Task: estimate the r2SCAN+SOC result for the (110) surface plane of PdRhScMg (F-43m) (film 8.9 angstroms in thickness).
Answer: surface energy 1.48 J/m2

Task: estimate the vdW-DF3-opt2 result for the (110) surface of LiNbIrAl (F-43m) (6.5 Å film) (remark: doubtful: it includes the strain energy of another functional's geometry).
Answer: surface energy 2.36 J/m2

Q: What does PBEsol give for the (100) surface plane of MoW3 (P4/nmm) (film 9.4 angstroms in thickness)?
A: The surface energy is 4.14 J/m2.

Q: What does optB88-vdW give for the (11-20) surface of In3Al2N2P3 (R3m) (5.7 Å film) (remark: doubtful: it includes the strain energy of another functional's geometry)?
A: The surface energy is 1.03 J/m2.

Task: estimate the LDA result for the (001) surface plane of GeSiO4 (P-42_1m) (film 5.6 angstroms in thickness) (remark: doubtful: it includes the strain energy of another functional's geometry).
Answer: surface energy 1.71 J/m2

Q: What does HSE06 give for the (11-20) surface plane of AgRh2Sr6 (P-31m) (film 14.7 angstroms in thickness) (remark: doubtful: it includes the strain energy of another functional's geometry)?
A: The surface energy is 0.56 J/m2.

Q: What does HSE06 give for the (010) surface plane of GaCuSTe (Cc) (film 4.0 angstroms in thickness)?
A: The surface energy is 0.27 J/m2.

Task: estimate the PET-MAD-S 1.6 (machine-learned potential) result for the (311) surface plane of polonium (Po) (Pm-3m) (film 8.0 angstroms in thickness).
Answer: surface energy 0.25 J/m2

Task: estimate the HISS result for the (101) surface plane of Rh4Sc4Y5 (I4/m) (film 11.8 angstroms in thickness) (remark: doubtful: it includes the strain energy of another functional's geometry).
Answer: surface energy 1.09 J/m2

Task: estimate the LDA result for the (010) surface plane of ZnCd2SeTe2 (Cm) (film 4.4 angstroms in thickness) (remark: doubtful: it includes the strain energy of another functional's geometry).
Answer: surface energy 0.40 J/m2

Task: estimate the r2SCAN+D3(BJ)-ATM+SOC result for the (110) surface plane of caesium hexafluorotitanate (Cs2TiF6) (Fm-3m) (film 12.7 angstroms in thickness).
Answer: surface energy 0.21 J/m2

Task: estimate the vdW-DF2 result for the (110) surface plane of NiRu2Y3 (P4/mmm) (film 9.5 angstroms in thickness) (remark: doubtful: it includes the strain energy of another functional's geometry).
Answer: surface energy 1.44 J/m2

Task: estimate the r2SCAN result for the (010) surface plane of InCdAgS3 (Cm) (film 4.1 angstroms in thickness).
Answer: surface energy 0.36 J/m2

Q: What does PET-OMat-S (machine-learned potential) give for the (001) surface plane of TaVO4 (P2_1/c) (film 10.0 angstroms in thickness)?
A: The surface energy is 1.30 J/m2.

Task: estimate the PET-OMat-S (machine-learned potential) result for the (10-10) surface plane of Al3CuIr2Hf3 (P-62m) (film 18.6 angstroms in thickness).
Answer: surface energy 2.04 J/m2

Task: estimate the r2SCAN result for the (001) surface plane of Nb2Ta9 (C2/m) (film 10.9 angstroms in thickness).
Answer: surface energy 2.95 J/m2